Computed values

* clean c-TaN(100) with a distorted structure, Xe atom (bonded to Ta of the surface) of reacted XeF2 (split into Xe (on Ta) and 2 × F (on Ta)), adsorbate coverage of 0.65 per nm²: PBEsol ΔSCF on r2SCAN+rVV10 geometries (remark: its lab check passed, but had no case like this; the thin slab distorts; the surface is metastable, as it has a lower form; the slab is probably too thin, so it may be 0.4 eV off; other products may be lower) Xe 3d5/2 core-level binding energy relative to EF (calibrated against one experimental peak) 671.18 eV
* bare Rh(111), Xe atom (bonded to Rh of the surface) of reacted XeF2 (split into Xe (on Rh) and 2 × F (on Rh)), coverage 1.01 per nm²: r2SCAN ΔSCF on r2SCAN+rVV10 geometries (remark: its lab check passed, but had no case like this; other products may be lower) Xe 3d5/2 core-level binding energy relative to EF (calibrated against one experimental peak) 669.86 eV
* Si(100)-2×1 surface saturated with H–Si–Si–OH dimers, all oriented the same way within a row, Xe atom (no bond to the surface) of reacted XeF2 (split into Xe (with no bond to the surface) and 2 × F (on Si)), adsorbate coverage of 0.85 per nm²: r2SCAN ΔSCF on r2SCAN+rVV10 geometries (remark: its lab check passed, but had no case like this; other products may be lower) Xe 3d5/2 core-electron binding energy (CEBE) from the adsorbate-free substrate's vacuum level on a scale anchored to one measured line 674.86 eV
* amorphous HfO2 with a surface OH density of 6.7 nm⁻², Xe atom (no bond to the surface) of reacted XeF2 (split into Xe (with no bond to the surface) and 2 × F (on Hf)), adsorbate coverage of 0.84 per nm²: HSE06 ΔSCF on r2SCAN+rVV10 geometries (remark: its lab check passed, but had no case like this; one small patch, and a learned potential made the glass; other products may be lower) Xe 3d5/2 core-electron binding energy (CEBE) from the adsorbate-free substrate's vacuum level on a scale anchored to one measured line 674.60 eV
* Ru(0001) slab with an ordered (2×2) overlayer of O adatoms in threefold hcp positions (¼ monolayer), Xe atom (bonded to Ru of the surface) of reacted XeF2 (split into Xe (on Ru) and 2 × F (on Ru)), adsorbate coverage of 0.99 per nm²: r2SCAN ΔSCF on r2SCAN+rVV10 geometries (remark: its lab check passed, but had no case like this; other products may be lower) Xe 3d5/2 core-level binding energy relative to EF (calibrated against one experimental peak) 669.95 eV
* TiN(100) (clean surface), Xe atom (bonded to Ti of the surface) of reacted XeF2 (split into Xe (on Ti) and 2 × F (on Ti)), adsorbate coverage of 0.86 per nm²: PBEsol ΔSCF on r2SCAN+rVV10 geometries (remark: its lab check passed, but had no case like this; other products may be lower; the hole is probably overscreened in this small cell) Xe 3d5/2 core-level binding energy relative to EF (calibrated against one experimental peak) 671.19 eV
* bare W(110), Xe atom (bonded to W of the surface) of reacted XeF2 (split into Xe (on W) and 2 × F (on W)), coverage 0.88 per nm²: PBEsol ΔSCF on r2SCAN+rVV10 geometries (remark: its lab check passed, but had no case like this; other products may be lower) Xe 3d5/2 core-level binding energy relative to EF (calibrated against one experimental peak) 670.11 eV